DFT results

- ordered Ge1.5Si1.5N4 (#6), +2.25% biaxial strain in the (001) plane: PBEsol (remark: doubtful) orientationally averaged effective hole mass (harmonic average) 1.178 m_0, E(ε) − E(0) 13.86 meV per atom
- ZrSnTe (P4/nmm): LDA mean atomic volume 23.2 A^3/atom
- ordered Sn0.125Ge0.125Si0.75 (#38), -0.8% uniaxial strain along [010]: r2SCAN calculated E_gap 0.22 eV
- ScInAlN3 (C2/m), -3.6% biaxial strain in the (100) plane: LDA (remark: doubtful) orientationally averaged effective hole mass (harmonic average) 0.448 m_0, E(ε) − E(0) 38.30 meV per atom